First-principles data

When the reaction ZrCl2* + F* + HCl(g) → ZrCl3* + HF(g) at the added Zr atom (originally bonded to 6 F) on β-ZrF$_4$(100) + 1 ZrF$_4$ unit (cell area 1.54 nm²) is calculated with ωB97M-V//r2SCAN+rVV10 (remark: not checked against measurements), the reaction energy of the ligand's uptake is 0.29 eV.

We ran ωB97M-V//r2SCAN+rVV10 on the reaction AlBr2* + F* + SiBr4(g) → AlBr3* + SiFBr3(g) at a top Al atom (originally bonded to 5 F) on amorphous AlF$_3$ (a-AlF$_3$) (cell area 1.39 nm²) (remark: not checked against measurements; a state may be metastable; one site of one small amorphous model) and found that its reaction energy of the ligand's uptake is 0.57 eV.

When the reaction Al(Me2amd)2* + H(Me2amd)(g) → Al(Me2amd)3* + H* (on O) (Me2amd = N,N'-dimethylacetamidinate) at a top Al atom (originally bonded to 3 O) on bare α-Al2O3(0001) (1.37 nm² cell) is calculated with r2SCAN+rVV10 (remark: not checked against measurements; a state may be metastable), the reaction energy of the ligand's uptake is 0.02 eV.

When the reaction Zr(CO)* + CO(g) → Zr(CO)2* at a top Zr atom (originally bonded to 6 F) on β-ZrF$_4$ (-111) surface (cell area 1.80 nm²) is calculated with HSE06-D3(BJ)//r2SCAN+rVV10 (remark: not checked against measurements; a state may be metastable), the reaction energy of the ligand's uptake is -0.04 eV.

We ran ωB97M-V//r2SCAN+rVV10 on the reaction HfCl3* + F* + SiCl4(g) → HfCl4* + SiFCl3(g) at a top Hf atom (originally bonded to 5 F and 1 O) on amorphous HfO2 with 6.7 F per nm² (1.19 nm² cell) (remark: not checked against measurements; a state may be metastable; one patch of a glass that a learned potential made; the surface is metastable, as it has a lower form) and found that its reaction energy of the ligand's uptake is -0.29 eV.

When the reaction HfCl2* + F* + SiCl4(g) → HfCl3* + SiFCl3(g) at a top Hf atom (originally bonded to already come out onto the surface, 6.3 Å from its site, and has 6 F) on fluorinated monoclinic HfO2(-111), with 18.3 F per nm² (in a rebuilt form of the surface, 1.31 nm² cell) is calculated with RPBE//r2SCAN+rVV10 (remark: not checked against measurements; the surface has many rebuilt forms, and lower ones may exist; the surface is metastable, as it has a lower form), the reaction energy of the ligand's uptake is -0.10 eV.

When the reaction Zn* + F* + CH3COOH(g) → Zn(CH3COO)* + HF(g) at a top Zn atom (originally bonded to 4 F and 1 O) on fluorinated wurtzite ZnO(10-10), with 11.9 F per nm² (1.34 nm² cell) is calculated with r2SCAN+rVV10 (remark: not checked against measurements; the surface is metastable, as it has a lower form), the reaction energy of the ligand's uptake is -0.44 eV.